First-principles data

compound & space group & case & theory & remark & result \\
\hline
alpha-Al$_{2}$O$_{3}$ & R-3c & V$_{O}$-N$_{O}$ complex, net spin 1 μB at charge 0 and 0 μB at charge -1 & HISS & such values missed their lab check & vertical emission energy if radiative (electron capture at charge 0) 2.35 eV; vertical photoionization energy (electron release from charge -1) 5.80 eV; vertical emission energy if radiative (hole capture at charge -1) 3.65 eV; vertical photoionization energy (hole release from charge 0) 7.09 eV \\
4H-SiC & - & P$_{C}$-Mg$_{Si}$ complex, on the quasi-cubic site of C and the quasi-cubic site of Si, net spin 1 μB at charge 0 and 0 μB at charge -1 & DD-r²SCAN & such values missed their lab check & vertical emission energy if radiative (electron capture at charge 0) 2.04 eV; vertical photoionization energy (electron release from charge -1) 2.86 eV; vertical emission energy if radiative (hole capture at charge -1) 0.64 eV; vertical photoionization energy (hole release from charge 0) 1.47 eV \\
β-Si3N4 & P63/m & C on Si's site next to C on Si's site, net spin 1 μB at charge +1 and 0 μB at charge 0, in a metastable form at charge +1 & HSE & the pair isn't bound at some charges; such energies were too low in their lab check & vertical emission energy if radiative (electron capture at charge +1) 4.15 eV; vertical photoionization energy (hole release from charge +1) 1.61 eV \\
monoclinic HfO$_{2}$ & P2$_{1}$/c & V$_{O}$-V$_{Hf}$ complex, on the O site with 3 Hf neighbours at a mean 2.08 Å, net spin 2 μB at charge +2 and 1 μB at charge +1 & DD-r²SCAN & such values missed their lab check & vertical emission energy if radiative (electron capture at charge +2) 3.94 eV \\
diamond cubic Si & Fd-3m & Bi on Si's site next to Pt on Si's site, net spin 1 μB at charge 0 and 0 μB at charge -1, in a metastable form at charge -1 & DD-r²SCAN & the spin is unsure; such values missed their lab check & vertical emission energy if radiative (electron capture at charge 0) 0.20 eV; vertical photoionization energy (electron release from charge -1) 0.34 eV; vertical emission energy if radiative (hole capture at charge -1) 0.80 eV; vertical photoionization energy (hole release from charge 0) 0.95 eV \\
monoclinic ZrO$_{2}$ & P2$_{1}$/c & N$_{i}$ center, net spin 1 μB at charge +4 and 0 μB at charge +3, in a metastable form at charge +3 & HSE & one charge is never the lowest (negative U); such energies were too low in their lab check & vertical emission energy if radiative (electron capture at charge +4) 2.58 eV \\
ordered Hf$_{0.5}$Zr$_{0.5}$O$_{2}$ & Pc & Fe$_{Hf}$ center, net spin 5 μB at charge -1 and 4 μB at charge -2 & HISS & the host also self-traps holes; such values missed their lab check & vertical emission energy if radiative (hole capture at charge -2) 2.56 eV; vertical photoionization energy (hole release from charge -1) 4.74 eV \\
monoclinic Ga$_{2}$O$_{3}$ & - & H$_{i}$-C$_{O}$ complex, on the O site with 3 Ga neighbours at a mean 1.91 Å, net spin 1 μB at charge +2 and 0 μB at charge +1, in a metastable form at charge +1 & DD-r²SCAN & it has rearranged away from the named sites; one charge is never the lowest (negative U); such values missed their lab check & vertical emission energy if radiative (electron capture at charge +2) 0.65 eV; vertical photoionization energy (electron release from charge +1) 4.42 eV \\
GaAs & - & V$_{Ga}$-Si$_{As}$ complex, net spin 1 μB at charge -1 and 0 μB at charge -2 & r²SCAN & one charge is never the lowest (negative U); depends on the cell's size; such energies were too low in their lab check & vertical emission energy if radiative (electron capture at charge -1) 0.56 eV; vertical photoionization energy (electron release from charge -2) 0.69 eV; vertical emission energy if radiative (hole capture at charge -2) 0.26 eV; vertical photoionization energy (hole release from charge -1) 0.40 eV \\
alpha-quartz SiO$_{2}$ & - & Sn$_{Si}$-Al$_{Si}$ complex, net spin 2 μB at charge +1 and 1 μB at charge 0, in a metastable form at charge 0 & r²SCAN & one charge would lose its carrier to a band; depends on the cell's size; such energies were too low in their lab check & vertical emission energy if radiative (electron capture at charge +1) 6.37 eV; vertical photoionization energy (hole release from charge +1) 0.24 eV \\
GaP & - & Ag$_{Ga}$ center, net spin 2 μB at charge 0 and 1 μB at charge -1 & HSE & the spin is unsure; such energies were too low in their lab check & vertical emission energy if radiative (electron capture at charge 0) 1.67 eV; vertical photoionization energy (electron release from charge -1) 1.92 eV; vertical emission energy if radiative (hole capture at charge -1) 0.34 eV; vertical photoionization energy (hole release from charge 0) 0.59 eV \\
hexagonal La$_{2}$O$_{3}$ & P-3m1 & N$_{O}$ center, net spin 0 μB at charge +7 and 1 μB at charge +6, in a metastable form at charge +6 & HSE & it has rearranged away from the named sites; one charge is never the lowest (negative U); an unsure charge correction; the host also self-traps holes; such energies were too low in their lab check & vertical emission energy if radiative (hole capture at charge +6) 2.54 eV; vertical photoionization energy (hole release from charge +7) 4.86 eV \\
wurtzite AlN & P63mc & Ga on Al's site next to a vacancy of Al, net spin 2 μB at charge +1 and 3 μB at charge 0 & HISS & may be a broken-symmetry spin state; such values missed their lab check & vertical emission energy if radiative (electron capture at charge +1) 4.36 eV; vertical photoionization energy (electron release from charge 0) 5.70 eV; vertical emission energy if radiative (hole capture at charge 0) 0.91 eV; vertical photoionization energy (hole release from charge +1) 2.26 eV \\
bixbyite In$_{2}$O$_{3}$ & - & Re$_{In}$ center, on the In site with 6 O neighbours at a mean 2.19 Å, net spin 1 μB at charge +3 and 2 μB at charge +2 & HSE & the host also self-traps holes; such energies were too low in their lab check & vertical emission energy if radiative (hole capture at charge +2) 0.59 eV \\
GaN & - & Sc$_{Ga}$-P$_{N}$ complex, net spin 1 μB at charge +1 and 0 μB at charge 0 & r²SCAN & the pair isn't bound at some charges; one charge would lose its carrier to a band; such energies were too low in their lab check & vertical emission energy if radiative (electron capture at charge +1) 2.14 eV; vertical photoionization energy (hole release from charge +1) 0.22 eV \\
ZnO & - & Pb$_{Zn}$ center, net spin 1 μB at charge +1 and 0 μB at charge 0 & DD-r²SCAN & such values missed their lab check & vertical emission energy if radiative (electron capture at charge +1) 0.68 eV; vertical photoionization energy (electron release from charge 0) 2.28 eV; vertical emission energy if radiative (hole capture at charge 0) 1.07 eV; vertical photoionization energy (hole release from charge +1) 2.67 eV \\